Calculated properties

- c-Si, Au(Si)–Liᵢ, in its lowest form at each charge: hybrid DFT (HSE06) (remark: the spin is unsure) Fermi level above E_V at which the stable charge state changes between 0 and -1, for a hydrostatic volume change of -1.5% 0.737 eV, Fermi level above E_V at which the stable charge state changes between 0 and -1, for a hydrostatic volume change of +1.5% 0.742 eV, charge transition level ε(0/-1) relative to the VBM at -2% biaxial strain in the (001) plane, most favorable defect orientation 0.685 eV, charge transition level ε(0/-1) relative to the VBM at +2% biaxial strain in the (001) plane, most favorable defect orientation 0.539 eV, ε(0/-1) − E_VBM for the lowest-energy orientation under [110] uniaxial stress at -1% strain 0.636 eV, ε(0/-1) − E_VBM for the lowest-energy orientation under [110] uniaxial stress at +1% strain 0.725 eV
- monoclinic ZrO₂(1̄11), initially bare, with O replaced by 2 Cl at 3.0 per nm², recoil ejection of ZrCl from the surface, kick along the outward normal to the group ZrCl as a whole with ligands that it shared with its neighbours, which has 4 Zr-O, 1 Zr-Cl and 1 Cl-Zr bonds to the surface and whose Zr lies 2.35 Å below the highest atom, 1.33 nm² cell at 0 K, one trajectory after a recoil of 21.91 eV, the departing fragment being the kicked atoms with any ligands that hung on them, less any that have broken away: r2SCAN molecular dynamics restoring (binding) force on the ejecting fragment at 9.17 fs 5.71 eV/Å, restoring (binding) force on the ejecting fragment at 19.05 fs 6.37 eV/Å, restoring (binding) force on the ejecting fragment at 29.54 fs 6.23 eV/Å, restoring (binding) force on the ejecting fragment at 40.68 fs 6.35 eV/Å, restoring (binding) force on the ejecting fragment at 54.04 fs 5.47 eV/Å, restoring (binding) force on the ejecting fragment at 70.72 fs 3.65 eV/Å
- 3C-SiC, Rh(C) defect, charge +1: PBEsol (partly with r2SCAN force constants) + T-matrix (remark: not checked against measurements; the defect's scattering is probably a little low; a charged defect's resonance can depend on the cell's size; from a small supercell, whose images affect the defect strongly) ν_res, lowest resonant scattering frequency of phonons, sharp or broad, from phase shifts 2.8 THz
- formation of Ta(CH₃)₂(NH)Cl₂* and CH₄* from Ta(CH₃)₃(NH)Cl₂* and H* on the nitrogen-terminated (101̄1) facet of ε-TaN: RPBE//rev-vdW-DF2 (remark: this method puts whole depositions too far uphill) reaction energy at infinite separation of the adsorbed species -1.19 eV
- cubic NiAl in #221, substitutional Co on the Al sublattice at an anti-phase boundary on (112), with a shift of 1/2[11-1]: RPBE on r2SCAN geometries (remark: not checked against measurements) segregation energy at the site closest to the fault plane (negative = bound) -0.591 eV
- hydroxylated α-Al₂O₃(0001) (15.3 bridging OH/nm²), N atom (in a molecule with no bond to the surface; bonded to 2 C and Mo; one of 2 alike) of intact adsorbed Mo(NtBu)2(NMe2)2, coverage 0.73 per nm²: r2SCAN on r2SCAN+rVV10 geometries ground-state q_Bader(N) -1.22 e, Bader charge on N in the core-hole state, including the charge of the hole -1.17 e, extra electrons in the adsorbate's Bader volumes with the core hole relative to the ground state (overestimate of charge transfer) 0.07, initial-state N 1s CLS range over like atoms (max − min) 0.20 eV
- *CHCHCCHCHCHCC → *CHCHCCCHCHCC + *H over Rh(100): rev-vdW-DF2 (remark: a much lower path may exist) carbon-hydrogen distance in the activated complex (bond being broken) 1.49 Å, imaginary frequency of the transition state (magnitude, rigid slab) 708 cm⁻¹, net Bader charge of the adsorbate at the transition state -0.94 e, E_ZPE(TS) − E_ZPE(IS) -0.21 eV
- SiMe3(NHSiMe3) adsorbed on bare GaN(10-10), coverage 0.55 per nm², intact: RPBE-D3//r2SCAN+rVV10 (remark: not checked against measurements; at best metastable, as a reacted form is lower in r2SCAN+rVV10) adsorption energy (negative if bound) -1.34 eV